Pt2In3 [P-3m1] | r2SCAN | mean atomic volume: 20.1 Å³/atom
ordered NbFeSb0.75As0.25 [P-43m] | PBEsol (remark: doubtful) | mean electronic dielectric constant ε∞: 23.86 | zero-frequency electronic refractive index (directional average): 4.885
SrWSe4 [I41/a] | PBE | hole eff. mass (directional harmonic avg.): 1.137 mₑ
L12 ScAl3 | PBEsol | highest Γ-point phonon frequency of the simulation cell: 345.3 cm⁻¹ | Poisson's ratio (Voigt–Reuss–Hill average): 0.178 | speed of sound (longitudinal, polycrystalline): 7.890 km/s | vt (polycrystal): 4.939 km/s | Debye temperature derived from elastic moduli: 631.0 K; vs experiment: Poisson's ratio 0.22 (L1_2, 298 K)